Computed values

With HSE06 on r2SCAN geometries, we obtain for an O atom (bonded to 3 In at 2.03 to 2.16 Å) in amorphous In-Ga-Zn oxide (In:Ga:Zn = 10:1:1) (defect-free, quenched sample 2) (remark: such values missed their lab check; a learned potential made the glass) a ¹⁷O quadrupolar coupling constant C_Q of 5.47 MHz. With HSE06 on r2SCAN geometries, we obtain for an O atom (bonded to 3 In and 1 Ga; 2.82 Å from the defect) at an O vacancy (charge 0; the missing O was bonded to 3 In and 1 Ga; nearest metals In at 1.9 Å, In at 2.2 Å, In at 2.5 Å, Ga at 3.1 Å and Ga at 3.5 Å) in non-crystalline In-Ga oxide of metal composition In:Ga = 3:1 (remark: such values missed their lab check; a learned potential made the glass; it may ionize in a larger cell; includes a lasting rearrangement of the glass) a ¹⁷O quadrupolar coupling constant C_Q of -2.83 MHz. With HSE06 on r2SCAN geometries, we obtain for an O atom (of a hydroxyl; neighbours In at 2.17 Å (which has 5 O), In at 2.19 Å (5 O), In at 2.61 Å (6 O); H at 0.971 Å; 0.97 Å from the defect) at an O vacancy holding two H (charge +2; as one H on metal and a hydroxyl; the missing O was bonded to 4 In; nearest metals In at 1.9 Å, In at 2.2 Å, In at 2.3 Å, In at 2.5 Å and In at 3.7 Å) in In2O3 in the amorphous phase (remark: such values missed their lab check; a learned potential made the glass) a ¹⁷O quadrupolar coupling constant C_Q of -5.76 MHz and an electric field gradient asymmetry parameter of 0.87. With HSE06 on r2SCAN geometries, we obtain for an O atom (bonded to 1 In, 1 Ga and 1 Zn; 3.27 Å from the defect) at an O vacancy holding one H (charge -1; as H on metal; the missing O was bonded to 1 Ga and 3 Zn; nearest metals Ga at 1.7 Å, Zn at 1.8 Å, Zn at 2.1 Å, Ga at 3.7 Å and In at 3.7 Å) in amorphous InGaZnO4 with a low mass density of 4.75 g cm⁻³ (remark: such values missed their lab check; a learned potential made the glass; it may ionize in a larger cell; metals trap two of the electrons, and in HSE06 such forms are almost never as stable as charge +1) a ¹⁷O quadrupolar coupling constant C_Q of -3.40 MHz. With LAK on r2SCAN geometries, we obtain for an O atom (of a hydroxyl; neighbours Zn at 2.01 Å (which has 4 O), Zn at 2.08 Å (5 O), In at 2.25 Å (5 O); H at 0.991 Å; 0.99 Å from the defect) at interstitial H (charge +1; as a hydroxyl; nearest metals Zn at 2.4 Å, In at 2.8 Å, Zn at 2.8 Å, Zn at 2.8 Å and In at 2.9 Å) in non-crystalline In-Zn oxide of metal composition In:Zn = 1:5 (remark: such values missed their lab check; a learned potential made the glass; includes a lasting rearrangement of the glass) a ¹⁷O quadrupolar coupling constant C_Q of -4.82 MHz and an electric field gradient asymmetry parameter of 0.25. With LAK on r2SCAN geometries, we obtain for an O atom (bonded to 2 In and 1 Ga at 1.80 to 2.15 Å) (the lower in coupling of 2 such) in amorphous In-Ga-Zn oxide (In:Ga:Zn = 2:1:1) (defect-free, quenched sample 3) (remark: such values missed their lab check; a learned potential made the glass) a ¹⁷O quadrupolar coupling constant C_Q of 4.75 MHz. With DFT-r2SCAN, we obtain for an O atom (bonded to 1 In, 1 Ga and 1 Zn; 3.09 Å from the defect) at an O vacancy holding two H (charge +2; as one H on metal and a hydroxyl; the missing O was bonded to 2 In and 1 Ga; nearest metals Ga at 1.9 Å, In at 2.1 Å, In at 2.2 Å, Ga at 3.2 Å and Ga at 3.2 Å) in amorphous phase of In-Ga-Zn-O with 1:3:2 cation stoichiometry (remark: such values missed their lab check; a learned potential made the glass) a ¹⁷O quadrupolar coupling constant C_Q of 4.58 MHz and an electric field gradient asymmetry parameter of 0.65. With r2SCAN with semicore states, we obtain for an O atom (bonded to 1 In and 3 Zn at 1.94 to 2.13 Å) in amorphous In-Ga-Zn oxide (In:Ga:Zn = 1:3:6) (defect-free, quenched sample 1) (remark: such values missed their lab check; a learned potential made the glass) a ¹⁷O quadrupolar coupling constant C_Q of -1.92 MHz.